NiAl(110) (clean surface), S atom (bonded to H and C, and to Ni of the surface) of intact adsorbed BuSH, surface coverage 1.08 nm⁻² / r2SCAN+rVV10 / bond length S-H 1.35 Å / bond length S-C 1.84 Å / bond length S-Ni (to the surface) 2.24 Å / height above the adsorbate-free surface's top heavy atom 2.3 Å
amorphous phase of InGaZnO4 (270 K/ps quench), In atom (neighbours O at 2.07, 2.10, 2.10, 2.16 and 2.44 Å; nearest metal In at 3.13 Å; 3.77 Å from the defect) at interstitial H (charge +1; as a hydroxyl; nearest metals Ga at 2.6 Å, Zn at 2.7 Å, In at 2.7 Å, In at 3.0 Å and In at 3.0 Å) / HSE06 on r2SCAN geometries (remark: such values missed their lab check, which had only other elements; a learned potential made the glass; includes a lasting rearrangement of the glass) / quadrupole coupling C_Q of ¹¹⁵In 93 MHz / field-gradient asymmetry η 0.48
Si27C18O45H54 model of porous organosilicate glass (SiCOH) with two methyls for every three silicon atoms, reaction Si-CH3 + H2 → Si-H + CH4 of one molecule with one Si-CH3 bond, lowest located in a site search for this bond type / PBE0-D3(BJ) on r2SCAN+rVV10 geometries (remark: the same calculation in r2SCAN+rVV10 missed its lab check on reaction energies; the glass is a bond-switching model) / reaction energy (from the free gas and the empty glass, with the by-product removed to the gas, negative if favourable) -0.12 eV
aqueous [Pd(C5H7O2)(H2O)2]⁺ ion, square planar, singlet, ligand bound by 2 carbonyl O; ligand, in any protonation state: acetylacetonate / B3LYP-D4/C-PCM with 12 explicit outer waters / mean bond length from Pd to the ligand's carbonyl O 1.986 Å / mean bond length from Pd to water 2.060 Å / number of hydrogen bonds donated to the outer waters 4 / number of hydrogen bonds accepted from the outer waters 3